Crystal & Space group & Case & Functional & Remark & Result \\
\hline
α-quartz SiO2 & P3221 & F on O's site next to a vacancy of O, net spin 0 μB at charge +1 and 1 μB at charge 0 & HSE06 hybrid DFT & one vibration describes it poorly; such values missed their lab check & electron–phonon coupling strength (Huang–Rhys factor) in charge state +1, from the geometry of charge state 0 42; effective mode energy in charge state +1, one-dimensional +1/0 configuration coordinate 46 meV; electron–phonon coupling strength (Huang–Rhys factor) in charge state 0, from the geometry of charge state +1 61; effective mode energy in charge state 0, one-dimensional +1/0 configuration coordinate 36 meV; photoluminescence linewidth at 0 K for recombination of a valence-band hole with the defect in charge state 0 0.62 eV \\
monoclinic HfO2 & - & W atom occupying a Hf lattice site next to a C atom occupying an O lattice site, charge +1, spin 1/2, on the O site with 4 Hf at a mean 2.20 Å, about C1 symmetry, nucleus: Hf with 6 O at 2.02 to 2.29 Å and 1 C at 2.33 Å, 2.33 Å from the atom with the most spin & r2SCAN on HSE06 geometries & this charge is never the stable one & Voronoi spin population of the atom 0.016 electrons \\
β-Si3N4(0001) with 6.0 NH2 and 6.0 NH per nm² & - & reaction N-AlMe(NH2)* + NH3 → N-Al(NH2)2* + CH4 (co-reactant's ligand exchange; following N-H* + AlMe3 → N-AlMe2* + CH4 and then N-AlMe2* + NH3 → N-AlMe(NH2)* + CH4; the grafted Al is bonded to one N and two NH2 of the surface), 1.50 nm² cell & rev-vdW-DF2//r2SCAN+rVV10 & r2SCAN+rVV10 missed its lab check on barriers & E_act (adsorbed reactants → TS) 1.52 eV; E(TS) − E(separated reactants) 1.11 eV; reverse reaction barrier, measured from an intermediate 2.20 eV \\
dissociation of adsorbed CF2O into adsorbed CFO and F on Ir(100) & - & - & RPBE//rev-vdW-DF2 & - & apparent activation energy relative to the gas-phase reactant 0.23 eV \\
a Si vacancy near the interface of HfO2/SiO2 on Si(110) & - & 6.5 Å into the Si from interface 4, the lower (110) face of Si against SiO2, at a site bonded to 4 Si & HSE06 hybrid DFT & one site in one model; a nearby site is lower; a lower state of another sort isn't counted; this method missed its lab check & vertical (Franck–Condon) transition level from charge state 0 to -1, above EV of Si 0.95 eV; E_relax after vertical transition (0 → -1) 0.24 eV; vertical (Franck–Condon) transition level from charge state -1 to 0, above EV of Si 0.50 eV; E_relax after vertical transition (-1 → 0) 0.20 eV; ΔQ (0/-1) 3.9 amu^½ Å \\
α-Al2O3 & - & F atom occupying an O lattice site next to a Ca atom occupying an Al lattice site, charge +2, spin 1, about C1 symmetry, nucleus: O with 4 Al at 1.88 to 2.13 Å and 1 O at 2.14 Å, 7.11 Å from the atom with the most spin & HSE06 hybrid DFT & - & smallest-magnitude principal value of the ¹⁷O hyperfine tensor 11.0 MHz; ¹⁷O principal hyperfine coupling constant (middle by magnitude) 11.1 MHz; oxygen-17 hyperfine interaction tensor eigenvalue farthest from zero -108 MHz; core spin-polarisation contribution to A_iso(¹⁷O) 33.3 MHz \\
H-covered Ge(111) with one adatom bound to each topmost Ge & - & etch step (*Ge)GeF3 + HF(g) + NH3(g) → *GeH + GeF4(g) + NH3(g) (HF breaking the last Ge-Ge back bond, with NH3 as the proton's relay; once the site has reacted with 2 HF), A_cell = 1.25 nm² & r2SCAN+rVV10 & the saddle covers only a later part of the step & zero-point energy term ΔZPE in the reaction barrier from the adsorbed state -0.11 eV; transition-state ZPVE relative to that of the separated reactants 0.04 eV \\
4H-SiC & P63mc & Cr on C's site, 4H polytype, quasi-cubic (k) C site, neutral, 2 unpaired electrons, Cr relaxed off the site, like an interstitial beside a vacancy, 1e20 defects/cm³, averaged over directions & HSE06 (partly with r2SCAN force constants) + T-matrix and Boltzmann transport & the same calculation in r2SCAN missed its lab check; leaves out scattering by the defect's spin or reorientation; from a small supercell, whose images affect the defect strongly & reduction in lattice thermal conductivity at 300 K 65 %; excess thermal resistivity at 300 K 4.0 m K/kW \\
amorphous oxide of In and Ga in the atomic ratio 1:1 & - & O atom (bonded to 1 In and 2 Ga; 2.94 Å from the defect) at an O vacancy holding one H (charge +1; as H on metal; the missing O was bonded to 1 In and 2 Ga; nearest metals Ga at 1.9 Å, In at 2.3 Å, Ga at 2.8 Å, In at 3.5 Å and In at 3.6 Å) & r2SCAN meta-GGA & such values missed their lab check; a learned potential made the glass & ¹⁷O C_Q 5.53 MHz; ηQ 0.16 \\
short-circuited VN(001)/PbZr0.5Ti0.5O3(001)/VN(001) heterostructure with PbZr0.5Ti0.5O3 in the tetragonal P4mm phase & - & 17 cation planes thick, ending in (Zr,Ti)O2, ordered alloy, rock-salt VN strained to fit the film, abrupt single-domain model & r2SCAN+rVV10 & not checked against measurements; carriers spilled into the film in r2SCAN+rVV10, so barriers and fields reflect a pinned band edge, not the interface & zero-field out-of-plane polarisation of the structure at the centre of the film 79.1 μC/cm2 \\
GaN(0001) with 0.75 ML F (relative to top-layer Ga) and 1.0 HF nm⁻² adsorbed & - & reaction HF(g) → HF(surface, split or whole), 1.05 nm² slab cell & RPBE//r2SCAN+rVV10 & not checked against measurements; the polar slab has an unscreened field & integral reaction energy at this coverage, averaged from zero coverage -0.45 eV \\
CH3OH(a) → CH2OH(a) + H(a) on the Mo(110) surface with a preadsorbed chlorine density of 8.9 atoms/nm² & - & slab cell with a surface area of 1.12 nm² & r2SCAN+rVV10//rev-vdW-DF2 & the same calculation in rev-vdW-DF2 missed its lab check on clean surfaces' barriers; the layer rearranges into a higher form than its reference, and a lower one may exist & activation barrier relative to the adsorbed reactant 1.42 eV; activation barrier for the back reaction starting from separately adsorbed products 0.53 eV; apparent activation energy relative to the gas-phase reactant 1.18 eV \\